Computed values

HSE06 predicts that the MgMnBi2S4Cl2(010) surface (C2/m) (3.8 Å film) (remark: not the ground state) has a valence band maximum below the vacuum level of 6.52 eV.

PBEsol gives the Rb2MgFeH6(11-20) surface (P-3m1) (6.0 Å film) a calculated band gap E_g of 0.74 eV.

r2SCAN+SOC predicts that As on the P site (As_P) (site 2 of 2) in ZrP (zirconium monophosphide) (R3m) (1 in 14) has a substitution energy of 0.69 eV.

HISS gives a neutral Mo monovacancy (V_Mo) (site 5 of 5) in NbWMo14 (P4/mmm) (32-atom cell) a density of states within about 0.4 eV of the Fermi energy of 0.409 states/eV per atom.

PBEsol gives LaIrRhSnP (P4/nmm) a softest optical mode frequency at q = 0 (negative if unstable) of 66.99 cm-1.

r2SCAN+D4 predicts that ordered Cs0.25Rb0.75BrF (Amm2) has an electron band mass of 1.36 m0.

r2SCAN+SOC gives the Ba2SrPd(010) surface (Immm) (6.1 Å film) (remark: doubtful: it includes the strain energy of another functional's geometry) a surface energy of 0.37 J/m^2.

PBEsol0 predicts that a neutral O monovacancy (v_O) (site 3 of 3) in ScVP2O8 (C2/m) (36-atom cell) has a calculated largest spacing between adjacent energy levels near the Fermi level of 3.784 eV, a calculated E_gap (HOMO-LUMO) of 3.784 eV, a net spin magnetic moment per cell of 6 μB and a largest local spin magnetic moment μ_spin of 1.629 μB.

PBEsol predicts that a neutral Sb monovacancy (V_Sb) in Sc6ZnSb2 (P-62m) (27-atom cell, from the pure elements) has an E_f of 3.91 eV.

HSE06 predicts that the orthorhombic beryllium silicon nitride(010) surface (8.6 Å film) has an EA of 2.35 eV.

WC gives a (11-20) film of Fe3CoNi (about 7 Å thick, with Ru for the outermost Fe) a magnetization M of 1.21 Bohr magnetons per atom.

r2SCAN+rVV10 predicts that Si on the Al site (Si_Al) (site 2 of 2) in Ga2Al2BAs5 (R3m) (1 in 8) (remark: doubtful) has a substitution energy of 1.83 eV.